Calculations on silicon(IV) sulfide (I-42d) with DFT-r2SCAN yield a density of 1.15 g/cm³, an energy above competing phases of 20 meV/atom and a cohesive energy of 4.27 eV/atom. When SiS2 (Ibam) is measured, the cohesive energy is 4.21 eV per atom (heats of formation). When SiS2 (orthorhombic, Ibam) is measured, the density is 2.04 g/cm³.

Calculations on cadmium hafnate (R-3) with HSE06+D3 yield a computed least direct gap of 4.87 eV, a computed band gap with spin-orbit coupling of 4.68 eV, a density of 8.74 g/cm³ and an energy above competing phases of 33 meV/atom.

Calculations on the (112) surface of CrIr3 (I4/mmm) with DFT-r2SCAN (remark: on (112), nearest to Cr and Ir) yield a barrier to splitting adsorbed H2O in r2SCAN of 0.65 eV, an energy of H2O's fragments side by side in r2SCAN of -0.78 eV and a transition-state energy for splitting H2O in r2SCAN of -0.17 eV.

Calculations on CaHf7O15 (P1) with DFT-r2SCAN yield a bulk modulus of 185 GPa.

With DFT-r2SCAN, we obtain for CsPd4Se2Cl4 (I-4m2) a density of 4.14 g/cm³, an energy above competing phases of 109 meV/atom, a cohesive energy of 3.23 eV/atom and a states at Fermi level of 0.30 per eV per atom.

Calculations on Li2HgS2 (C2/m) with r²SCAN+rVV10 yield a magnetic moment of 0.0 μB per atom.

Calculations on K2HfZr3N6 (Amm2) with DFT-r2SCAN yield a shear modulus of 60 GPa and a Young's modulus of 158 GPa.

With RPBE, we obtain for a (001) slab of Ta3Nb4B4C4 (Immm) an adsorption energy of whole H2O in RPBE of -0.26 eV.